- amorphous phase of In-Ga-Zn-O with 2:1:1 cation stoichiometry, O atom (bonded to 3 In and 1 Zn; 3.24 Å from the defect) at interstitial H (charge -1; as a hydroxyl; nearest metals In at 2.5 Å, Zn at 2.6 Å, Ga at 2.6 Å, In at 2.6 Å and In at 3.0 Å): HSE06 on r2SCAN geometries (remark: such values missed their lab check; a learned potential made the glass; it may ionize in a larger cell; metals trap two of the electrons, and in HSE06 such forms are almost never as stable as charge +1; includes a lasting rearrangement of the glass) quadrupole coupling C_Q of ¹⁷O -3.18 MHz
- amorphous InGaZnO4, O atom (bonded to 2 Ga and 1 Zn; 2.88 Å from the defect) at an O vacancy (charge +2; the missing O was bonded to 3 In and 1 Ga; nearest metals In at 2.2 Å, Ga at 2.4 Å, In at 2.4 Å, In at 2.6 Å and Ga at 3.4 Å): r2SCAN meta-GGA (remark: such values missed their lab check; a learned potential made the glass) quadrupole coupling C_Q of ¹⁷O 5.50 MHz, field-gradient asymmetry η 0.56
- amorphous Ga₂O₃, O atom (bonded to 3 Ga; 2.66 Å from the defect) at an O vacancy holding one H (charge +1; as H on metal; the missing O was bonded to 4 Ga; nearest metals Ga at 1.8 Å, Ga at 2.1 Å, Ga at 2.2 Å, Ga at 2.3 Å and Ga at 3.4 Å): r2SCAN meta-GGA (remark: such values missed their lab check; a learned potential made the glass) quadrupole coupling C_Q of ¹⁷O 5.57 MHz, field-gradient asymmetry η 0.46
- amorphous In-Ga-Zn oxide (In:Ga:Zn = 1:1:2), O atom (bonded to 1 Ga and 2 Zn; 3.10 Å from the defect) at an O vacancy (charge +2; the missing O was bonded to 1 In, 1 Ga and 2 Zn; nearest metals Zn at 1.7 Å, In at 2.3 Å, Ga at 2.5 Å, Zn at 3.1 Å and Zn at 3.3 Å): LAK on r2SCAN geometries (remark: such values missed their lab check; a learned potential made the glass; includes a lasting rearrangement of the glass) quadrupole coupling C_Q of ¹⁷O 5.78 MHz
- amorphous In-Ga-Zn oxide (In:Ga:Zn = 1:4:1), O atom (bonded to 1 In and 2 Ga at 1.83 to 2.27 Å), defect-free, quenched sample 1: HSE06 on r2SCAN geometries (remark: such values missed their lab check; a learned potential made the glass) quadrupole coupling C_Q of ¹⁷O 5.35 MHz
- amorphous phase of In-Ga-Zn-O with 3:2:1 cation stoichiometry, O atom (bonded to 2 In and 2 Zn; to 2 In and 1 Zn without the defect; 2.56 Å from the defect) at interstitial H (charge -1; as H on metal; nearest metals In at 1.9 Å, In at 2.0 Å, Ga at 2.8 Å, Ga at 3.0 Å and In at 3.5 Å): LAK on r2SCAN geometries (remark: such values missed their lab check; a learned potential made the glass; the structure isn't a minimum in HSE06; usually not the lowest form at this charge) quadrupole coupling C_Q of ¹⁷O -2.21 MHz
- amorphous In-Ga-Zn oxide (In:Ga:Zn = 10:1:1), O atom (bonded to 3 In and 1 Zn; 3.28 Å from the defect) at an O vacancy holding one H (charge +1; as H on metal; the missing O was bonded to 3 In; nearest metals In at 2.1 Å, In at 2.3 Å, In at 2.4 Å, In at 2.9 Å and Zn at 3.2 Å): r2SCAN meta-GGA (remark: such values missed their lab check; a learned potential made the glass) quadrupole coupling C_Q of ¹⁷O 3.16 MHz, field-gradient asymmetry η 0.48
- amorphous phase of In-Ga-Zn-O with 3:1:2 cation stoichiometry, O atom (bonded to 1 In, 1 Ga and 1 Zn; 3.80 Å from the defect) at interstitial H (charge -1; as a hydroxyl; nearest metals In at 2.6 Å, In at 2.6 Å, Ga at 2.7 Å, Zn at 2.8 Å and In at 3.1 Å): r2SCAN meta-GGA (remark: such values missed their lab check; a learned potential made the glass; it may ionize in a larger cell; metals trap two of the electrons, and in HSE06 such forms are almost never as stable as charge +1) quadrupole coupling C_Q of ¹⁷O 4.20 MHz, field-gradient asymmetry η 0.59
- amorphous indium-gallium oxide (2:1 In:Ga), O atom (bonded to 2 In and 2 Ga; to 1 In and 2 Ga without the defect; 2.56 Å from the defect) at an O vacancy holding one H (charge +1; as H on metal; the missing O was bonded to 2 In and 1 Ga; nearest metals In at 2.0 Å, In at 2.1 Å, Ga at 2.8 Å, In at 3.1 Å and Ga at 3.2 Å): r2SCAN meta-GGA (remark: such values missed their lab check; a learned potential made the glass; includes a lasting rearrangement of the glass) quadrupole coupling C_Q of ¹⁷O 4.68 MHz, field-gradient asymmetry η 0.23
- amorphous In-Ga-Zn oxide (In:Ga:Zn = 4:1:1), O atom (bonded to 3 In; to 4 In without the defect; 3.67 Å from the defect) at an O vacancy (charge 0; the missing O was bonded to 4 In; nearest metals In at 1.7 Å, In at 1.9 Å, In at 2.4 Å, In at 2.7 Å and In at 3.5 Å): r2SCAN meta-GGA (remark: such values missed their lab check; a learned potential made the glass) quadrupole coupling C_Q of ¹⁷O 2.31 MHz, field-gradient asymmetry η 0.76
- amorphous indium-zinc oxide (1:3 In:Zn), O atom (bonded to 2 In and 2 Zn; 2.70 Å from the defect) at an O vacancy holding two H (charge 0; as two H on metals; the missing O was bonded to 1 In and 3 Zn; nearest metals Zn at 2.1 Å, Zn at 2.1 Å, Zn at 2.3 Å, In at 2.3 Å and Zn at 3.2 Å): r2SCAN meta-GGA (remark: such values missed their lab check; a learned potential made the glass) quadrupole coupling C_Q of ¹⁷O 3.73 MHz, field-gradient asymmetry η 0.74
- amorphous indium-zinc oxide (1:2 In:Zn), O atom (bonded to 1 In and 3 Zn; 3.32 Å from the defect) at interstitial H (charge -1; as a hydroxyl; nearest metals In at 2.6 Å, Zn at 2.7 Å, In at 2.8 Å, Zn at 2.8 Å and Zn at 2.9 Å): HSE06 on r2SCAN geometries (remark: such values missed their lab check; a learned potential made the glass; metals trap two of the electrons, and in HSE06 such forms are almost never as stable as charge +1; includes a lasting rearrangement of the glass) quadrupole coupling C_Q of ¹⁷O -3.79 MHz
- amorphous phase of In-Ga-Zn-O with 5:1:3 cation stoichiometry, O atom (bonded to 3 In at 2.02 to 2.15 Å), defect-free, quenched sample 3: HSE06 on r2SCAN geometries (remark: such values missed their lab check; a learned potential made the glass) quadrupole coupling C_Q of ¹⁷O 5.08 MHz
- amorphous phase of In-Ga-Zn-O with 5:1:6 cation stoichiometry, O atom (bonded to 4 In; 2.81 Å from the defect) at an O vacancy holding one H (charge -1; as H on metal; the missing O was bonded to 2 In and 2 Zn; nearest metals Zn at 1.8 Å, In at 2.0 Å, Zn at 2.3 Å, In at 2.7 Å and In at 3.7 Å): HSE06 on r2SCAN geometries (remark: such values missed their lab check; a learned potential made the glass; it may ionize in a larger cell; metals trap two of the electrons, and in HSE06 such forms are almost never as stable as charge +1) quadrupole coupling C_Q of ¹⁷O 4.65 MHz
- amorphous phase of In-Ga-Zn-O with 1:2:1 cation stoichiometry, O atom (bonded to 1 Ga and 3 Zn; 3.62 Å from the defect) at an O vacancy holding one H (charge +1; as H on metal; the missing O was bonded to 1 In, 1 Ga and 1 Zn; nearest metals Ga at 1.8 Å, In at 2.1 Å, Zn at 2.5 Å, Ga at 2.8 Å and Zn at 3.4 Å): r2SCAN meta-GGA (remark: such values missed their lab check; a learned potential made the glass) quadrupole coupling C_Q of ¹⁷O -3.65 MHz, field-gradient asymmetry η 0.66
- amorphous In-Ga-Zn oxide (In:Ga:Zn = 4:2:3), O atom (bonded to 4 In; 2.44 Å from the defect) at an O vacancy holding two H (charge +2; as one H on metal and a hydroxyl; the missing O was bonded to 3 In; nearest metals In at 2.1 Å, In at 2.5 Å, Zn at 2.8 Å, In at 2.9 Å and Zn at 3.4 Å): HSE06 on r2SCAN geometries (remark: such values missed their lab check; a learned potential made the glass) quadrupole coupling C_Q of ¹⁷O 2.90 MHz